TaN(001)/a-HfO₂/TaN(001) stack, O atom (bonded to 1 Ta at 2.03 Å and 2 Hf at 2.07 to 2.11 Å; 1.9 Å into the amorphous HfO2 from the electrode's outer plane) in a stack by r2SCAN ΔSCF (remark: atoms' shifts narrowly missed their lab check; one small model of the interface; the shift's zero is unsure by a few tenths of an eV) → O 1s peak shift toward higher binding energy from the average position in a-HfO₂ at 3 to 5.5 Å from the metal surface -0.37 eV
isolated neutral Li–Cu diatomic system, lowest electronic state found, spin-unrestricted by scalar-relativistic CCSD(T) (remark: unlike r2SCAN's) → N↑ − N↓ at 0.25 Å separation 0.00, N↑ − N↓ at 0.3 Å separation 0.00, N↑ − N↓ at 0.35 Å separation 0.00, N↑ − N↓ at 0.4 Å separation 0.00, N↑ − N↓ at 0.45 Å separation 0.00, N↑ − N↓ at 0.5 Å separation 0.00
amorphous In-Zn-O with In:Zn = 1:5, O atom (bonded to 1 In and 3 Zn; 3.21 Å from the defect) at an O vacancy (charge 0; the missing O was bonded to 4 Zn; nearest metals Zn at 1.4 Å, Zn at 1.7 Å, Zn at 2.1 Å, Zn at 2.5 Å and Zn at 3.6 Å) by r2SCAN meta-GGA (remark: not checked against measurements; a learned potential made the glass; with the core hole its sign may differ) → initial-state O 1s core-level binding energy shift relative to the O average in the defect-free film 0.62 eV, defect-induced initial-state shift in the O 1s binding energy of the same atom 0.28 eV
shorted SrIrO₃(001)/KNbO₃(001)/SrIrO₃(001) MFM stack (tetragonal P4mm ferroelectric, SrO electrode termination), 17 cation planes thick, ending in NbO2, cubic perovskite SrIrO3 strained to fit the film, abrupt single-domain model, at the interface that the polarization points away from by r2SCAN+rVV10 (remark: not checked against measurements) → areal number density of film Nb to electrode O contacts 6.3 per nm², d_min(Nb_film–O_electrode) 2.00 Å, mean contact distance between the film's niobium and the electrode's oxygen atoms 2.00 Å, areal number density of film O to electrode Sr contacts 25.4 per nm², d_min(O_film–Sr_electrode) 2.83 Å, mean contact distance between the film's oxygen and the electrode's strontium atoms 2.83 Å
F-for-Se substitution in a freestanding monolayer of GaSe by dielectric-dependent range-separated hybrid r2SCAN → maximum stable charge state 1 e, most negative thermodynamically stable charge -1 e
gaseous IrO2Br2, name: dibromodioxoiridium by binary-encounter-Bethe (BEB) theory on Hartree-Fock orbitals with an ωB97M-V threshold (remark: not checked against measurements; its ionization threshold is unsure; Hartree-Fock's electronic state may differ from DFT's) → total electron-impact ionization cross section at 10 eV 0.00875 Å², total electron-impact ionization cross section at 12 eV 0.329 Å², total electron-impact ionization cross section at 15 eV 1.79 Å², total electron-impact ionization cross section at 20 eV 4.71 Å², total electron-impact ionization cross section at 30 eV 9.05 Å², total electron-impact ionization cross section at 50 eV 12.7 Å²
antiparallel bilayer of WSe2 midway between AbA BaB and AbA CbC stacking, sites lettered from the bottom, anions in capitals by rev-vdW-DF2 in Quantum ESPRESSO on VASP's geometries (remark: not checked against measurements; sensitive to the choice of valence shells) → stacking energy relative to AbA BaB 22.53 meV per unit cell
the gas-phase reaction MoCl5 + cyclo[OSiH2OSiH2OSiH2] → Mo(OSiH2OSiH2OSiH2Cl)Cl4, second reactant: a molecular model of a siloxane ring of three Si; surface modeled: silica by ωB97M-V//ωB97X-D3(BJ) → Eckart tunnelling factor κ at 100 °C for the highest TS 1, Eckart tunnelling factor κ at 200 °C for the highest TS 1, Eckart tunnelling factor κ at 300 °C for the highest TS 1, Eckart tunnelling factor κ at 400 °C for the highest TS 1
SiBr₄ on a free-standing MoS₂ monolayer, coverage 0.72 per nm², intact by r2SCAN+rVV10 → adsorbate net charge from Bader analysis 0.01 e, adsorption-induced vacuum level shift -0.07 eV
Si₃N₄ in P6₃/m, β-Si3N4-type structure, in tension along [10-10], other stresses relaxed by DFT (PBEsol) (remark: the same calculation in r2SCAN missed its lab check) → theoretical tensile strength, taken at the first true-stress peak 59.9 GPa
Cu in Fm3̄m, foreign Mn atom on the (111) crystal face, unreconstructed, with the B step (close-packed, with a triangular microfacet), on the vicinal (332) surface with terraces 11.7 Å wide, one Mn per 7.6 Å of step, with Mn in place of a top-layer Cu atom at the step's foot by RPBE on rescaled PBEsol geometries → magnetic moment on the Mn atom 3.8 Bohr magnetons
acid–base equilibrium [Al(H₂O)₆]³⁺ ⇌ H⁺ + [Al(OH)(H₂O)₅]²⁺ in aqueous medium by r2SCAN-D4/SMD//B3LYP-D4 with no outer waters and a literature proton hydration energy (remark: the same calculation in ωB97M-V/SMD missed its lab check; the method's mean absolute error on like measurements is 4.0 log units) → pKa value at 25 °C -1.2
the gas-phase dissociation OsCp2 → OsCp + Cp by r2SCAN-D4//ωB97X-D3(BJ) (remark: not checked against measurements; a structure keeps a stray imaginary mode) → BDE(0 K) 6.49 eV
[Ru(H₂O)₆]³⁺ + C₂H₂N₃⁻ ⇌ [Ru(C₂H₃N₃)(OH)(H₂O)₄]²⁺ + H₂O in water, ligand, in any protonation state: 1,2,4-triazole by ωB97M-V/C-PCM//B3LYP-D4 with no outer waters (remark: the same calculation in ωB97M-V/SMD missed its lab check) → log K for binding at 25 °C 39.9
aqueous [ZrF3(OH)2(H2O)]⁻, octahedral, singlet by ωB97M-V/SMD//B3LYP-D4 with no outer waters → HOMO energy level (E_HOMO) -10.667 eV, LUMO energy (may be a diffuse state) 0.687 eV, continuum solvation energy -315.8 kJ/mol, μ about the COM 7.85 D
IrSi in Pnma, bound O–vacancy pair, with the vacancy on the Ir site,, O next to 2 Si and 1 Ir by r2SCAN meta-GGA (remark: not checked against measurements) → Eb of interstitial O to the vacancy (no ZPE, Eb > 0 for attraction) 2.37 eV, interstitial O–vacancy binding energy including zero-point energy (positive = attractive) 2.37 eV